Computed values

## amorphous Al2O3–P2O5–SiO2 (43.9 mol% Al2O3, 18.7 mol% P2O5, 37.4 mol% SiO2)
r²SCAN+rVV10 results
remark: a learned potential made the glass
mass per unit volume: 2.568 g/cc
E: 82.977 GPa
mean cationic coordination number ⟨CN⟩: 4.159
mean bond length ⟨d⟩: 1.688 Å
ΔE_f: -2.935 eV/atom

## amorphous Ge7Se93 (at.%)
r²SCAN+rVV10 results
remark: a learned potential made the glass; this method failed its lab check; its conductivities tend to be low
Allen–Feldman thermal conductivity κ_AF at T = 600 K: 0.134 W/m·K